compound & case & functional & isotropic ¹⁴N hyperfine coupling a [MHz] & axial ¹⁴N hyperfine coupling b (A∥ = a + 2b) [MHz] & quadrupole coupling eQVzz/h of ¹⁴N [MHz] & field-gradient asymmetry η & net spin on the atom (in its Voronoi cell) [electrons] & net s spin on the atom (in its PAW sphere) [electrons] \\
\hline
β-Si3N4 & Si_N center, charge +2, spin 1/2, on the N site with 3 Si at a mean 1.73 Å, about C1 symmetry, nucleus: N with 3 Si at 1.70 to 1.76 Å, 2.76 Å from the atom with the most spin & HSE06 & 16.8 & 6.18 & -1.75 & 0.18 & 0.111 & 0.007 \\